First-principles data

* an isolated pair of neutral C and Sc atoms, lowest electronic state found, relative to the separate atoms: scalar-relativistic Hartree-Fock (remark: not checked against measurements) energy relative to the separated atoms at R = 1.4 Å 3.258 eV, energy relative to the separated atoms at R = 1.5 Å 1.818 eV
* isolated neutral Ti–Ba diatomic system, lowest electronic state found, relative to the separated-atom limit: scalar-relativistic r2SCAN (remark: not checked against measurements) energy relative to the separated atoms at R = 0.3 Å 7776.4 eV, energy relative to the separated atoms at R = 0.35 Å 5258.9 eV, energy relative to the separated atoms at R = 0.4 Å 3711.8 eV, energy relative to the separated atoms at R = 0.45 Å 2699.5 eV, energy relative to the separated atoms at R = 0.5 Å 1971.4 eV, energy relative to the separated atoms at R = 0.6 Å 1077.4 eV
* isolated neutral He–Bi diatomic system, lowest electronic state found, relative to the separated-atom limit: scalar-relativistic MP2 (remark: not checked against measurements) energy relative to the separated atoms at R = 0.35 Å 779.4 eV, energy relative to the separated atoms at R = 0.4 Å 554.0 eV, energy relative to the separated atoms at R = 0.45 Å 403.1 eV, energy relative to the separated atoms at R = 0.5 Å 300.0 eV
* isolated neutral Cr–Pd diatomic system, lowest electronic state found, relative to the separated-atom limit: scalar-relativistic MP2 (remark: not checked against measurements; less sure, as one determinant describes the pair poorly) energy relative to the separated atoms at R = 1.5 Å 9.156 eV, energy relative to the separated atoms at R = 1.6 Å 5.654 eV, energy relative to the separated atoms at R = 1.8 Å 1.355 eV
* isolated neutral V–Sr diatomic system, lowest electronic state found, relative to the separated-atom limit: scalar-relativistic r2SCAN (remark: not checked against measurements) energy relative to the separated atoms at R = 0.6 Å 854.8 eV, energy relative to the separated atoms at R = 0.7 Å 514.9 eV, energy relative to the separated atoms at R = 0.8 Å 314.5 eV
* isolated neutral P–Mn diatomic system, lowest electronic state found, relative to the separated-atom limit: scalar-relativistic Hartree-Fock (remark: not checked against measurements) energy relative to the separated atoms at R = 1.1 Å 44.01 eV, energy relative to the separated atoms at R = 1.2 Å 30.02 eV, energy relative to the separated atoms at R = 1.3 Å 21.15 eV, energy relative to the separated atoms at R = 1.4 Å 15.16 eV, energy relative to the separated atoms at R = 1.5 Å 10.93 eV, energy relative to the separated atoms at R = 1.6 Å 7.465 eV
* isolated neutral Sc–Ga diatomic system, lowest electronic state found, relative to the separated-atom limit: scalar-relativistic MP2 (remark: not checked against measurements) energy relative to the separated atoms at R = 1.8 Å 3.415 eV, energy relative to the separated atoms at R = 2 Å 1.438 eV, energy relative to the separated atoms at R = 2.2 Å 0.205 eV, energy relative to the separated atoms at R = 2.4 Å -0.385 eV
* an isolated pair of neutral Ca and Lu atoms, lowest electronic state found, relative to the separate atoms: scalar-relativistic r2SCAN (remark: not checked against measurements) energy relative to the separated atoms at R = 0.7 Å 588.4 eV, energy relative to the separated atoms at R = 0.8 Å 353.5 eV, energy relative to the separated atoms at R = 0.9 Å 217.3 eV, energy relative to the separated atoms at R = 1 Å 137.9 eV, energy relative to the separated atoms at R = 1.1 Å 89.74 eV, energy relative to the separated atoms at R = 1.2 Å 59.85 eV
* isolated neutral Ba–Hf diatomic system, lowest electronic state found, relative to the separated-atom limit: scalar-relativistic r2SCAN (remark: not checked against measurements; lacks spin-orbit coupling, which matters here) energy relative to the separated atoms at R = 1.1 Å 199.6 eV, energy relative to the separated atoms at R = 1.2 Å 132.7 eV, energy relative to the separated atoms at R = 1.3 Å 89.13 eV, energy relative to the separated atoms at R = 1.4 Å 59.79 eV, energy relative to the separated atoms at R = 1.5 Å 40.03 eV, energy relative to the separated atoms at R = 1.6 Å 26.76 eV
* isolated neutral Cr–Nb diatomic system, lowest electronic state found, relative to the separated-atom limit: scalar-relativistic LDA (remark: not checked against measurements) energy relative to the separated atoms at R = 0.25 Å 10084.8 eV, energy relative to the separated atoms at R = 0.3 Å 6691.2 eV, energy relative to the separated atoms at R = 0.35 Å 4450.4 eV, energy relative to the separated atoms at R = 0.4 Å 3085.9 eV, energy relative to the separated atoms at R = 0.45 Å 2214.0 eV, energy relative to the separated atoms at R = 0.5 Å 1620.8 eV
* isolated neutral Li–Mo diatomic system, lowest electronic state found, relative to the separated-atom limit: scalar-relativistic PBE0 (remark: not checked against measurements) energy relative to the separated atoms at R = 2.4 Å -0.592 eV
* isolated neutral H–Zn diatomic system, lowest electronic state found, relative to the separated-atom limit: scalar-relativistic PBE0 (remark: not checked against measurements) energy relative to the separated atoms at R = 1.2 Å 0.453 eV, energy relative to the separated atoms at R = 1.3 Å -0.329 eV, energy relative to the separated atoms at R = 1.4 Å -0.758 eV
* isolated neutral He–Cl diatomic system, lowest electronic state found, relative to the separated-atom limit: scalar-relativistic ωB97M-V (remark: not checked against measurements) energy relative to the separated atoms at R = 2 Å 0.334 eV, energy relative to the separated atoms at R = 2.2 Å 0.144 eV, energy relative to the separated atoms at R = 2.4 Å 0.057 eV, energy relative to the separated atoms at R = 2.6 Å 0.019 eV
* an isolated pair of neutral He and Co atoms, lowest electronic state found, relative to the separate atoms: scalar-relativistic MP2 (remark: not checked against measurements; less sure, as one determinant describes the pair poorly) energy relative to the separated atoms at R = 1.8 Å 0.443 eV
* an isolated pair of neutral Zn and Tl atoms, lowest electronic state found, relative to the separate atoms: scalar-relativistic LDA (remark: not checked against measurements; lacks spin-orbit coupling, which matters here) energy relative to the separated atoms at R = 1.8 Å 5.237 eV, energy relative to the separated atoms at R = 2 Å 1.671 eV, energy relative to the separated atoms at R = 2.2 Å 0.159 eV, energy relative to the separated atoms at R = 2.4 Å -0.442 eV, energy relative to the separated atoms at R = 2.6 Å -0.632 eV
* isolated neutral Be–Os diatomic system, lowest electronic state found, relative to the separated-atom limit: scalar-relativistic CCSD(T) (remark: not checked against measurements; lacks spin-orbit coupling, which matters here; less sure, as one determinant describes the pair poorly) energy relative to the separated atoms at R = 1.8 Å -1.098 eV
* an isolated pair of neutral Li and Ag atoms, lowest electronic state found, relative to the separate atoms: scalar-relativistic Hartree-Fock (remark: not checked against measurements) energy relative to the separated atoms at R = 0.35 Å 834.8 eV, energy relative to the separated atoms at R = 0.4 Å 585.6 eV, energy relative to the separated atoms at R = 0.45 Å 421.5 eV, energy relative to the separated atoms at R = 0.5 Å 311.2 eV, energy relative to the separated atoms at R = 0.6 Å 181.5 eV, energy relative to the separated atoms at R = 0.7 Å 112.3 eV
* isolated neutral Ti–Mn diatomic system, lowest electronic state found, relative to the separated-atom limit: scalar-relativistic MP2 (remark: not checked against measurements) energy relative to the separated atoms at R = 0.25 Å 6363.0 eV, energy relative to the separated atoms at R = 0.3 Å 4077.6 eV, energy relative to the separated atoms at R = 0.35 Å 2728.3 eV, energy relative to the separated atoms at R = 0.4 Å 1907.4 eV, energy relative to the separated atoms at R = 0.45 Å 1387.6 eV, energy relative to the separated atoms at R = 0.5 Å 1028.4 eV
* isolated neutral N–Ba diatomic system, lowest electronic state found, relative to the separated-atom limit: scalar-relativistic ωB97M-V (remark: not checked against measurements) energy relative to the separated atoms at R = 1.8 Å -2.093 eV
* isolated neutral N–Br diatomic system, lowest electronic state found, relative to the separated-atom limit: scalar-relativistic LDA (remark: not checked against measurements) energy relative to the separated atoms at R = 1.5 Å -2.422 eV, energy relative to the separated atoms at R = 1.6 Å -3.313 eV
* an isolated pair of neutral In and Os atoms, lowest electronic state found, relative to the separate atoms: scalar-relativistic LDA (remark: not checked against measurements) energy relative to the separated atoms at R = 0.9 Å 446.2 eV, energy relative to the separated atoms at R = 1 Å 279.1 eV
* isolated neutral P–Sc diatomic system, lowest electronic state found, relative to the separated-atom limit: scalar-relativistic MP2 (remark: not checked against measurements) energy relative to the separated atoms at R = 1.1 Å 47.25 eV, energy relative to the separated atoms at R = 1.2 Å 29.85 eV, energy relative to the separated atoms at R = 1.4 Å 12.29 eV, energy relative to the separated atoms at R = 1.5 Å 7.440 eV, energy relative to the separated atoms at R = 1.6 Å 4.079 eV, energy relative to the separated atoms at R = 1.8 Å -0.727 eV
* Ti–Ti pair (neutral atoms, isolated), lowest electronic state found, relative to the separated-atom limit: scalar-relativistic MP2 (remark: not checked against measurements; less sure, as one determinant describes the pair poorly; far from CCSD(T), as second order isn't enough) energy relative to the separated atoms at R = 1.5 Å -0.751 eV
* isolated neutral H–Mn diatomic system, lowest electronic state found, relative to the separated-atom limit: scalar-relativistic Hartree-Fock (remark: not checked against measurements) energy relative to the separated atoms at R = 0.25 Å 394.7 eV, energy relative to the separated atoms at R = 0.3 Å 263.3 eV, energy relative to the separated atoms at R = 0.35 Å 180.0 eV, energy relative to the separated atoms at R = 0.4 Å 126.0 eV, energy relative to the separated atoms at R = 0.45 Å 90.21 eV, energy relative to the separated atoms at R = 0.5 Å 66.03 eV
* an isolated pair of neutral Ca and Cr atoms, lowest electronic state found, relative to the separate atoms: scalar-relativistic LDA (remark: not checked against measurements) energy relative to the separated atoms at R = 0.5 Å 929.6 eV, energy relative to the separated atoms at R = 0.6 Å 530.5 eV, energy relative to the separated atoms at R = 0.7 Å 290.2 eV, energy relative to the separated atoms at R = 0.8 Å 167.0 eV, energy relative to the separated atoms at R = 0.9 Å 105.1 eV, energy relative to the separated atoms at R = 1 Å 66.81 eV
* an isolated pair of neutral B and Ta atoms, lowest electronic state found, relative to the separate atoms: scalar-relativistic ωB97M-V (remark: not checked against measurements; lacks spin-orbit coupling, which matters here) energy relative to the separated atoms at R = 1.3 Å 7.120 eV, energy relative to the separated atoms at R = 1.4 Å 3.031 eV, energy relative to the separated atoms at R = 1.5 Å 0.937 eV, energy relative to the separated atoms at R = 1.6 Å -0.675 eV, energy relative to the separated atoms at R = 1.8 Å -2.078 eV
* an isolated pair of neutral N and Tc atoms, lowest electronic state found, relative to the separate atoms: scalar-relativistic r2SCAN (remark: not checked against measurements; r2SCAN's free Tc atom has a configuration that isn't the lowest in CCSD(T)) energy relative to the separated atoms at R = 1.3 Å -0.928 eV, energy relative to the separated atoms at R = 1.4 Å -3.666 eV
* isolated neutral Mg–Lu diatomic system, lowest electronic state found, relative to the separated-atom limit: scalar-relativistic LDA (remark: not checked against measurements) energy relative to the separated atoms at R = 0.25 Å 8121.6 eV, energy relative to the separated atoms at R = 0.3 Å 5174.6 eV, energy relative to the separated atoms at R = 0.35 Å 3424.5 eV, energy relative to the separated atoms at R = 0.4 Å 2364.0 eV, energy relative to the separated atoms at R = 0.45 Å 1685.5 eV, energy relative to the separated atoms at R = 0.5 Å 1224.7 eV
* an isolated pair of neutral Kr and Hf atoms, lowest electronic state found, relative to the separate atoms: scalar-relativistic Hartree-Fock (remark: not checked against measurements; lacks spin-orbit coupling, which matters here) energy relative to the separated atoms at R = 3 Å 0.595 eV, energy relative to the separated atoms at R = 3.25 Å 0.386 eV, energy relative to the separated atoms at R = 3.5 Å 0.248 eV
* an isolated pair of neutral S and Cd atoms, lowest electronic state found, relative to the separate atoms: scalar-relativistic PBE0 (remark: not checked against measurements) energy relative to the separated atoms at R = 0.6 Å 818.8 eV, energy relative to the separated atoms at R = 0.7 Å 498.2 eV, energy relative to the separated atoms at R = 0.8 Å 296.9 eV, energy relative to the separated atoms at R = 0.9 Å 179.3 eV, energy relative to the separated atoms at R = 1 Å 111.5 eV, energy relative to the separated atoms at R = 1.1 Å 71.20 eV
* isolated neutral K–Pt diatomic system, lowest electronic state found, relative to the separated-atom limit: scalar-relativistic ωB97M-V (remark: not checked against measurements) energy relative to the separated atoms at R = 0.7 Å 658.7 eV, energy relative to the separated atoms at R = 0.8 Å 389.4 eV, energy relative to the separated atoms at R = 0.9 Å 235.0 eV
* isolated neutral Be–As diatomic system, lowest electronic state found, relative to the separated-atom limit: scalar-relativistic r2SCAN (remark: not checked against measurements) energy relative to the separated atoms at R = 0.8 Å 64.71 eV, energy relative to the separated atoms at R = 0.9 Å 42.38 eV, energy relative to the separated atoms at R = 1 Å 28.41 eV, energy relative to the separated atoms at R = 1.1 Å 19.05 eV, energy relative to the separated atoms at R = 1.2 Å 12.51 eV, energy relative to the separated atoms at R = 1.3 Å 7.952 eV